DFT results

AsMgNTh (P4/nmm) by HSEsol → computed band gap 1.54 eV
Be₃Te₄Zn (I4̄2m), (102) surface by DFT (r2SCAN) → ionization potential 5.52 eV
AtO₆Si₃ (C2/m) by hybrid DFT (HSE06) → computed least direct gap 2.22 eV
Ba₂FGeO₄Rb (I4/mcm) by DFT (r2SCAN) → magnetic moment 0.00 μB/atom
Na₂O₈P₂RbSc (P3̄m1) by DFT (r2SCAN) → electronic permittivity 2.78, lowest optical vibration at Γ -126 cm⁻¹, highest vibration at Γ, with the longitudinal shift 1221 cm⁻¹
FNb₂O₅Sn (Pmm2), start: PBEsol by G0W0@PBEsol → quasiparticle weight Z at the Fermi level by G0W0 from PBEsol 0.59, narrowing of the bands at the Fermi level by G0W0 from PBEsol 7 %, occupied bandwidth by G0W0 from PBEsol 0.62 eV
antifluorite Be₂Si by DFT (PBEsol) → density 2.10 g/cm³, energy above competing phases 229 meV/atom, states at Fermi level 0.14 per eV per atom
Os₂P₂Th (Pnma), temperature: 300 by DFT (r2SCAN) → lattice thermal conductivity in its best direction at 300 K by the Boltzmann equation in r2SCAN 12.10 W/(m K), mean lattice thermal conductivity with one isotope of each element at 300 K by the Boltzmann equation in r2SCAN 10.01 W/(m K), share of the heat-carrying phonons' scattering that is by four-phonon collisions at 300 K by the Boltzmann equation in r2SCAN 6.8 %, free path beyond which half of the heat is carried at 300 K by the Boltzmann equation in r2SCAN 61.7 nm, lattice thermal conductivity along a at 300 K by the Boltzmann equation in r2SCAN 9.04 W/(m K), lattice thermal conductivity along b at 300 K by the Boltzmann equation in r2SCAN 12.10 W/(m K)
MgO₅Si₂ (P2/c) by DFT (r2SCAN) → static dielectric constant 4.2
P₈Si₇ (C2/m) by hybrid DFT (HSE06) → computed band gap 0.84 eV
CaN₂W (P2₁/m) by DFT (r2SCAN) → volume 11.5 Å³/atom
CdCu₂GeSTe₃ (Cm) by r2SCAN+rVV10 → lattice thermal conductivity along a at 300 K by the Boltzmann equation in r2SCAN 4.29 W/(m K), lattice thermal conductivity along b at 300 K by the Boltzmann equation in r2SCAN 3.99 W/(m K), lattice thermal conductivity along c at 300 K by the Boltzmann equation in r2SCAN 3.79 W/(m K), free path beyond which half of the heat is carried at 300 K by the Boltzmann equation in r2SCAN 107.4 nm, mean lattice thermal conductivity with one isotope of each element at 300 K by the Boltzmann equation in r2SCAN 3.94 W/(m K), share of the heat-carrying phonons' scattering that is by four-phonon collisions at 300 K by the Boltzmann equation in r2SCAN 14.7 %